With SevenNet-0 (machine-learned potential), we obtain for GaIr7 [Fm-3m, cubic] a Voigt–Reuss–Hill shear modulus of 62.90 GPa, a Young's modulus (Voigt–Reuss–Hill average) of 176.3 GPa, an elastic constant C11 of 353.6 GPa, an elastic constant C12 of 271.7 GPa, an elastic constant C44 of 83.89 GPa and a νH of 0.402. With MACE-MPA-0 (machine-learned potential), we obtain for La2Pd2Tl [P4/mbm] a Voigt–Reuss–Hill shear modulus of 26.20 GPa, a Young's modulus (Voigt–Reuss–Hill average) of 68.93 GPa, an elastic constant C11 of 88.90 GPa, an elastic constant C12 of 54.02 GPa, an elastic constant C13 of 45.48 GPa and an elastic constant C33 of 92.94 GPa. With PET-OMAD-S (machine-learned potential), we obtain for NaBaP [F-43m] a Voigt–Reuss–Hill shear modulus of 5.09 GPa, a Young's modulus (Voigt–Reuss–Hill average) of 14.38 GPa, an elastic constant C11 of 45.18 GPa, an elastic constant C12 of 18.48 GPa, an elastic constant C44 of 2.31 GPa and a νH of 0.412. With MACE-MPA-0 (machine-learned potential), we obtain for Nb2Os [P-3m1, trigonal] a Voigt–Reuss–Hill shear modulus of 98.34 GPa, a Young's modulus (Voigt–Reuss–Hill average) of 266.4 GPa, an elastic constant C11 of 448.0 GPa, an elastic constant C12 of 288.4 GPa, an elastic constant C13 of 207.0 GPa and an elastic constant C33 of 451.5 GPa. With MACE-MPA-0 (machine-learned potential), we obtain for K6OSe2 [P-3m1, trigonal] a Voigt–Reuss–Hill shear modulus of 12.04 GPa, a Young's modulus (Voigt–Reuss–Hill average) of 29.81 GPa, an elastic constant C11 of 34.08 GPa, an elastic constant C12 of 8.32 GPa, an elastic constant C13 of 13.32 GPa and an elastic constant C33 of 32.31 GPa. With CHGNet 0.3.0 (machine-learned potential), we obtain for MgMn2NbO6 [P1, triclinic] a Voigt–Reuss–Hill shear modulus of 40.28 GPa, a Young's modulus (Voigt–Reuss–Hill average) of 108.4 GPa, a νH of 0.345, a vL (polycrystal) of 6.039 km/s, an aggregate shear-wave velocity VS of 2.938 km/s and a Debye temperature from elastic constants of 435.4 K. Calculations on Al3As2P [P-3m1, trigonal] with PET-OMat-S (machine-learned potential) yield a Voigt–Reuss–Hill shear modulus of 45.52 GPa, a Young's modulus (Voigt–Reuss–Hill average) of 116.7 GPa, an elastic constant C11 of 148.6 GPa, an elastic constant C12 of 58.98 GPa, an elastic constant C13 of 62.42 GPa and an elastic constant C33 of 137.2 GPa. With PET-OMat-S (machine-learned potential), we obtain for CdPb4S5 [Immm, orthorhombic] a Voigt–Reuss–Hill shear modulus of 20.02 GPa, a Young's modulus (Voigt–Reuss–Hill average) of 53.48 GPa, a νH of 0.336, a vL (polycrystal) of 3.383 km/s, an aggregate shear-wave velocity VS of 1.682 km/s and a Debye temperature from elastic constants of 190.0 K. With MACE-MPA-0 (machine-learned potential), we obtain for La2Rh4CoAs3 [P-4m2] a Voigt–Reuss–Hill shear modulus of 40.98 GPa, a Young's modulus (Voigt–Reuss–Hill average) of 111.6 GPa, an elastic constant C11 of 191.4 GPa, an elastic constant C12 of 87.18 GPa, an elastic constant C13 of 116.5 GPa and an elastic constant C33 of 193.2 GPa. With SevenNet-l3i5+D3(BJ) (machine-learned potential), we obtain for BaBiLiSSe2 [Cmcm, orthorhombic] a Voigt–Reuss–Hill shear modulus of 20.72 GPa, a Young's modulus (Voigt–Reuss–Hill average) of 54.07 GPa, a νH of 0.305, a vL (polycrystal) of 3.556 km/s, an aggregate shear-wave velocity VS of 1.884 km/s and a Debye temperature from elastic constants of 212.3 K. With PET-OMat-S (machine-learned potential), we obtain for CrIr4PdRh2 [P-4m2, tetragonal] a Voigt–Reuss–Hill shear modulus of 160.7 GPa, a Young's modulus (Voigt–Reuss–Hill average) of 403.1 GPa, an elastic constant C11 of 426.8 GPa, an elastic constant C12 of 200.8 GPa, an elastic constant C13 of 191.9 GPa and an elastic constant C33 of 438.6 GPa. Calculations on MnNiSe2O8 [P-3m1] with DFT-r2SCAN (remark: not the ground state) yield a Voigt–Reuss–Hill shear modulus of 31.02 GPa, a Young's modulus (Voigt–Reuss–Hill average) of 84.11 GPa, an elastic constant C11 of 189.1 GPa, an elastic constant C12 of 92.25 GPa, an elastic constant C13 of 62.87 GPa and an elastic constant C33 of 108.3 GPa. With PET-MAD-S 1.6 (machine-learned potential), we obtain for CdPb3S4 [P4/mmm, tetragonal] a Voigt–Reuss–Hill shear modulus of 27.09 GPa, a Young's modulus (Voigt–Reuss–Hill average) of 70.20 GPa, an elastic constant C11 of 90.59 GPa, an elastic constant C12 of 54.51 GPa, an elastic constant C13 of 24.39 GPa and an elastic constant C33 of 127.3 GPa. With PET-OMat-S (machine-learned potential), we obtain for MnP-type palladium monosilicide [Pnma, orthorhombic] a Voigt–Reuss–Hill shear modulus of 53.65 GPa, a Young's modulus (Voigt–Reuss–Hill average) of 143.0 GPa, a νH of 0.333, a vL (polycrystal) of 5.375 km/s, an aggregate shear-wave velocity VS of 2.689 km/s and a Debye temperature from elastic constants of 363.7 K. With PET-OMAD-S (machine-learned potential), we obtain for Ga4In3N7 [R3m, rhombohedral] a Voigt–Reuss–Hill shear modulus of 69.79 GPa, a Young's modulus (Voigt–Reuss–Hill average) of 181.6 GPa, an elastic constant C11 of 257.0 GPa, an elastic constant C12 of 99.64 GPa, an elastic constant C13 of 85.65 GPa and an elastic constant C33 of 316.3 GPa. Calculations on Nb2Ru5Al [Pmmm] with PET-OMat-S (machine-learned potential) yield a Voigt–Reuss–Hill shear modulus of 86.93 GPa, a Young's modulus (Voigt–Reuss–Hill average) of 231.6 GPa, a νH of 0.332, a vL (polycrystal) of 5.894 km/s, an aggregate shear-wave velocity VS of 2.954 km/s and a Debye temperature from elastic constants of 400.3 K. With MACE-MPA-0 (machine-learned potential), we obtain for Al2MgTe4 [Ama2, orthorhombic] (in the MgGa2Te4 lattice) a Voigt–Reuss–Hill shear modulus of 13.86 GPa, a Young's modulus (Voigt–Reuss–Hill average) of 35.98 GPa, a νH of 0.298, a vL (polycrystal) of 3.403 km/s, an aggregate shear-wave velocity VS of 1.826 km/s and a Debye temperature from elastic constants of 188.1 K. Calculations on rock-salt germanium selenide (P = 2 GPa) with DFT (LDA) yield a Voigt–Reuss–Hill shear modulus of 50.61 GPa, a Young's modulus (Voigt–Reuss–Hill average) of 124.5 GPa, an elastic constant C11 of 209.3 GPa, an elastic constant C12 of 10.51 GPa, an elastic constant C44 of 31.04 GPa and a νH of 0.230. Calculations on Se4Ti5 [I4/m, tetragonal] with CHGNet 0.3.0 (machine-learned potential) yield a Voigt–Reuss–Hill shear modulus of 17.63 GPa, a Young's modulus (Voigt–Reuss–Hill average) of 49.17 GPa, an elastic constant C11 of 90.28 GPa, an elastic constant C12 of 72.92 GPa, an elastic constant C13 of 66.83 GPa and an elastic constant C33 of 108.0 GPa. With MACE-MPA-0 (machine-learned potential), we obtain for LiSmS2 [Fd-3m] a Voigt–Reuss–Hill shear modulus of 19.79 GPa, a Young's modulus (Voigt–Reuss–Hill average) of 51.35 GPa, a highest Γ-point phonon frequency of the simulation cell of 273.2 cm-1, a total energy with respect to the R-3m-ordered phase of 9.269 meV atom⁻¹, a νH of 0.297 and a vL (polycrystal) of 4.038 km/s. With DFT-PBEsol, we obtain for BiCsSe2 [R-3m] (on the lattice of SmCsSe2) a Voigt–Reuss–Hill shear modulus of 19.33 GPa, a Young's modulus (Voigt–Reuss–Hill average) of 49.11 GPa, an elastic constant C11 of 60.59 GPa, an elastic constant C12 of 16.66 GPa and an elastic constant C13 of 26.19 GPa. With EAM (force field), we obtain for Mo6Pt7 [R-3m] (remark: doubtful: the cell is unstable against strain in DFT) a Voigt–Reuss–Hill shear modulus of 79.43 GPa, a Young's modulus (Voigt–Reuss–Hill average) of 214.2 GPa, an elastic constant C11 of 366.2 GPa, an elastic constant C12 of 196.0 GPa, an elastic constant C13 of 169.9 GPa and an elastic constant C33 of 322.4 GPa. With MACE-MPA-0 (machine-learned potential), we obtain for AlGaInTe4 [P-4, tetragonal] (P-4 ordering, 67% unlike pairs) (remark: doubtful) a Voigt–Reuss–Hill shear modulus of 9.55 GPa, a Young's modulus (Voigt–Reuss–Hill average) of 24.74 GPa, a highest Γ-point phonon frequency of the simulation cell of 276.5 cm-1, a νH of 0.296, a vL (polycrystal) of 2.550 km/s and an aggregate shear-wave velocity VS of 1.373 km/s. With DFT-PBEsol, we obtain for Pb3GeO [Pm-3m] a Voigt–Reuss–Hill shear modulus of 20.55 GPa, a Young's modulus (Voigt–Reuss–Hill average) of 55.63 GPa, an elastic constant C11 of 115.5 GPa, an elastic constant C12 of 37.13 GPa, an elastic constant C44 of 12.93 GPa and a νH of 0.353. With PET-OMat-S (machine-learned potential), we obtain for V3Mo5 [P4/mmm] a Voigt–Reuss–Hill shear modulus of 75.39 GPa, a Young's modulus (Voigt–Reuss–Hill average) of 203.7 GPa, an elastic constant C11 of 380.7 GPa, an elastic constant C12 of 147.2 GPa, an elastic constant C13 of 151.3 GPa and an elastic constant C33 of 384.1 GPa. Calculations on layered perovskite rubidium tetrafluoromanganate(II) with DFT-r2SCAN yield a Voigt–Reuss–Hill shear modulus of 19.01 GPa, a Young's modulus (Voigt–Reuss–Hill average) of 50.13 GPa, an elastic constant C11 of 83.58 GPa, an elastic constant C12 of 25.99 GPa, an elastic constant C13 of 28.19 GPa and an elastic constant C33 of 82.30 GPa. With SevenNet-0 (machine-learned potential), we obtain for NiRu3Si4 [R3, rhombohedral] a Voigt–Reuss–Hill shear modulus of 40.69 GPa, a Young's modulus (Voigt–Reuss–Hill average) of 114.1 GPa, an elastic constant C11 of 276.6 GPa, an elastic constant C12 of 173.8 GPa, an elastic constant C13 of 149.1 GPa and an elastic constant C33 of 249.8 GPa. With MACE-MPA-0 (machine-learned potential), we obtain for SSe5Sn4 [C2/m, monoclinic] a Voigt–Reuss–Hill shear modulus of 13.30 GPa, a Young's modulus (Voigt–Reuss–Hill average) of 33.98 GPa, a νH of 0.277, a vL (polycrystal) of 2.860 km/s, an aggregate shear-wave velocity VS of 1.588 km/s and a Debye temperature from elastic constants of 172.6 K. With DFT-PBEsol, we obtain for Cu2GeSe4Sr [I-42m, tetragonal] a Voigt–Reuss–Hill shear modulus of 13.43 GPa, a Young's modulus (Voigt–Reuss–Hill average) of 36.90 GPa, an elastic constant C11 of 94.66 GPa, an elastic constant C12 of 66.99 GPa, an elastic constant C13 of 45.34 GPa and an elastic constant C33 of 38.73 GPa. Calculations on AlNa2Zn7 [P-4m2, tetragonal] with SevenNet-0 (machine-learned potential) yield a Voigt–Reuss–Hill shear modulus of 7.32 GPa, a Young's modulus (Voigt–Reuss–Hill average) of 20.75 GPa, an elastic constant C11 of 41.43 GPa, an elastic constant C12 of 40.45 GPa, an elastic constant C13 of 39.34 GPa and an elastic constant C33 of 70.36 GPa. With SevenNet-0 (machine-learned potential), we obtain for CCaFO3Rb [P-6m2, hexagonal] a Voigt–Reuss–Hill shear modulus of 23.03 GPa, a Young's modulus (Voigt–Reuss–Hill average) of 59.66 GPa, an elastic constant C11 of 79.57 GPa, an elastic constant C12 of 31.09 GPa, an elastic constant C13 of 30.95 GPa and an elastic constant C33 of 92.60 GPa. With PET-MAD-S 1.6 (machine-learned potential), we obtain for Rb2BaCd2S4 [C2/m] a Voigt–Reuss–Hill shear modulus of 9.34 GPa, a Young's modulus (Voigt–Reuss–Hill average) of 23.65 GPa, a νH of 0.265, a vL (polycrystal) of 2.733 km/s, an aggregate shear-wave velocity VS of 1.544 km/s and a Debye temperature from elastic constants of 162.5 K.